Computed values

With r²SCAN ΔSCF on r²SCAN+rVV10 geometries, we obtain for an O atom (in CO; bonded to C; one of 2 alike) of reacted Mo(CO)6 (split into C4MoO4 (on Rh) and 2 × CO (on Rh)) on pristine rhodium (111) substrate (coverage = 1.01/nm2) (remark: not checked against measurements; other products may be lower) an O 1s XPS chemical shift (work function of the adsorbate-free surface added) from O bound to C in gas-phase molybdenum hexacarbonyl of -4.38 eV, an initial-state part of the O 1s shift (relative to O bonded to C in gaseous hexacarbonylmolybdenum, after adding the adsorbate-free surface's work function) of -1.42 eV and a final-state (screening) part of the O 1s shift (relative to O bonded to C in gaseous hexacarbonylmolybdenum, after adding the adsorbate-free surface's work function) of -2.96 eV.

Calculations on Fe at a substitutional site in C (#227) (total magnetization (μB): 1 for q = +1, 0 for q = 0) with HISS (remark: from an extrapolated curve; such barriers missed their lab check, and real ones can be far lower) yield a classical hole capture barrier at charge 0 from the configuration coordinate diagram of 1.68 eV.

Calculations on the reaction O(surface) + F2(g) → 2 F(surface) + 1/2 O2(g) on initially clean rutile TiO2(110) with 0.9 O atoms per nm² each replaced by 2 F atoms (cell area 1.15 nm²) with HSE06//r²SCAN+rVV10 (remark: not checked against measurements; a rebuilt layer, which a real surface needn't reach; sensitive to the slab's thickness) yield an average reaction energy from zero to this coverage of -5.02 eV.

Calculations on the reaction HF(g) → F(surface) + 1/2 H2(g) on initially clean Si(100)-p(2×2) with buckled dimers after adsorption of 10.2 F atoms per nm² (cell area 1.18 nm²) with r²SCAN+rVV10 (remark: this method missed its lab check on metals; a rebuilt layer, which a real surface needn't reach) yield an average reaction energy from zero to this coverage of -1.86 eV.